- monoclinic Am1 K5 O5 in C2/m, No. 12: r2SCAN shifted to the HSE06 gap index of refraction for b-polarized light (589 nm) 1.81, n(589 nm) at 13° from the a axis 1.83, refractive index at 33° from [001] at a wavelength of 589 nm 1.85
- RbNbB2O6 in Pmn21: r2SCAN shifted to the HSE06 gap RI at 589 nm (along a) 1.78, index of refraction for b-polarized light (589 nm) 1.81, refractive index for 589 nm light polarised parallel to the c-axis 1.79; vs expt.: RbNbB2O6 (phase not stated): refractive index = 1.802 (at 589 nm, greatest principal value)
- monoclinic Ir1 Na1 O4 Rb3 in C2/c, No. 15: r2SCAN shifted to the HSE06 gap refractive index at 4° from [001] at a wavelength of 589 nm 1.76, index of refraction for b-polarized light (589 nm) 1.97, refractive index at 589 nm for light polarized almost perpendicular to the bc plane 2.05
- tetragonal F5 Fr3 O1 V1 in I4mm, No. 107: r2SCAN+U shifted to the HSE06 gap refractive index perpendicular to the c axis at 589 nm 1.59, refractive index for 589 nm light polarised parallel to the c-axis 1.70
- ScBr4 in C2/m: r2SCAN+rVV10 shifted to the HSE06 gap refractive index at 27° from [001] at a wavelength of 589 nm 1.85, index of refraction for b-polarized light (589 nm) 1.86, n(589 nm) at 17° from the a axis 2.00
- triclinic C22H46N6S2 in P-1, No. 2: r2SCAN+rVV10 shifted to the HSE06 gap principal refractive index at 589 nm (54° from b) 1.62, refractive index at 47° from [001] at a wavelength of 589 nm 1.71, principal refractive index at 589 nm (36° from b) 1.75
- monoclinic Cu1 Fe1 La1 O6 Zn1 in Pc, No. 7: r2SCAN+U shifted to the HSE06 gap refractive index at 589 nm normal to the ab plane 2.99, index of refraction for b-polarized light (589 nm) 4.17, RI at 589 nm (along a) 4.07
- tetragonal As2 Ho1 O2 Tb1 Zn2 in P4mm, No. 99: r2SCAN shifted to the HSE06 gap refractive index perpendicular to the c axis at 589 nm 3.50, refractive index for 589 nm light polarised parallel to the c-axis 3.17
- monoclinic C8H12N2O3 in P21, No. 4: r2SCAN+rVV10 shifted to the HSE06 gap refractive index at 35° from [001] at a wavelength of 589 nm 1.61, index of refraction for b-polarized light (589 nm) 1.67, n(589 nm) at 25° from the a axis 1.70
- monoclinic Ce1 O6 Pt1 Sr2 in C2/m, No. 12: r2SCAN shifted to the HSE06 gap index of refraction for b-polarized light (589 nm) 2.28, n(589 nm) at 11° from the a axis 2.30, refractive index at 24° from [001] at a wavelength of 589 nm 2.33
- monoclinic La1 O6 Os1 Sr2 in P21/c, No. 14: r2SCAN shifted to the HSE06 gap n(589 nm) at 14° from the a axis 2.20, index of refraction for b-polarized light (589 nm) 2.22, refractive index at 20° from [001] at a wavelength of 589 nm 2.26
- monoclinic C2H3O7PU in P21/c, No. 14: r2SCAN+rVV10 shifted to the HSE06 gap refractive index at 589 nm for light polarized almost perpendicular to the bc plane 1.70, index of refraction for b-polarized light (589 nm) 1.71, refractive index at 5° from [001] at a wavelength of 589 nm 1.80
- Rb3SmBi2Te6 in C2/m: r2SCAN+rVV10 shifted to the HSE06 gap refractive index at 589 nm normal to the ab plane 3.14, index of refraction for b-polarized light (589 nm) 3.92, RI at 589 nm (along a) 3.93
- triclinic Mg1 O6 Sc2 V1 in P1, No. 1: r2SCAN+U shifted to the HSE06 gap refractive index at 51° from [001] at a wavelength of 589 nm 2.06, principal refractive index at 589 nm (39° from b) 2.08, n(589 nm) at 24° from the a axis 2.19
- monoclinic Br8 Cs2 Ge3 in C2/m, No. 12: r2SCAN+rVV10 shifted to the HSE06 gap n(589 nm) at 4° from the a axis 2.12, index of refraction for b-polarized light (589 nm) 2.14, refractive index at 589 nm nearly normal to the ab plane 2.18
- orthorhombic Co1 O6 Y3 in Cmc21, No. 36: r2SCAN+U shifted to the HSE06 gap RI at 589 nm (along a) 1.98, index of refraction for b-polarized light (589 nm) 2.04, refractive index for 589 nm light polarised parallel to the c-axis 2.11
- orthorhombic Ca1 Mn2 O4 in Fddd, No. 70: r2SCAN+U shifted to the HSE06 gap RI at 589 nm (along a) 2.16, index of refraction for b-polarized light (589 nm) 2.24, refractive index for 589 nm light polarised parallel to the c-axis 1.88; vs expt.: Ca1 Mn2 O4 (marokite, Pbcm): refractive index = 2.07 (at 589 nm, least principal value), refractive index = 2.42 (single crystal, at 589 nm, middle principal value, approximate value)
- rhombohedral Ba1 O8 P2 Te1 in R32, No. 155: r2SCAN shifted to the HSE06 gap refractive index perpendicular to the c axis at 589 nm 1.95, refractive index for 589 nm light polarised parallel to the c-axis 1.99
- NaCoMnSe3 in P21/m: r2SCAN shifted to the HSE06 gap n(589 nm) at 48° from the a axis 2.65, index of refraction for b-polarized light (589 nm) 3.17, refractive index at 31° from [001] at a wavelength of 589 nm 2.79
- trigonal Ba6 H2 I1 N3 in P-3m1, No. 164: r2SCAN+rVV10 shifted to the HSE06 gap refractive index perpendicular to the c axis at 589 nm 2.65, refractive index for 589 nm light polarised parallel to the c-axis 2.68
- trigonal calcium astatide in P-3m1, No. 164: r2SCAN+rVV10 shifted to the HSE06 gap refractive index perpendicular to the c axis at 589 nm 2.20, refractive index for 589 nm light polarised parallel to the c-axis 2.19
- tetragonal Ca2 Li1 N1 Se1 in P4/mmm, No. 123: r2SCAN shifted to the HSE06 gap refractive index perpendicular to the c axis at 589 nm 2.57, refractive index for 589 nm light polarised parallel to the c-axis 2.33
- AgMgRuF6 in P-31c: r2SCAN shifted to the HSE06 gap refractive index perpendicular to the c axis at 589 nm 1.63, refractive index for 589 nm light polarised parallel to the c-axis 1.60
- monoclinic C6H14N4O2 in C2/c, No. 15: r2SCAN+rVV10 shifted to the HSE06 gap refractive index at 589 nm for light polarized almost perpendicular to the bc plane 1.56, index of refraction for b-polarized light (589 nm) 1.67, refractive index at 5° from [001] at a wavelength of 589 nm 1.69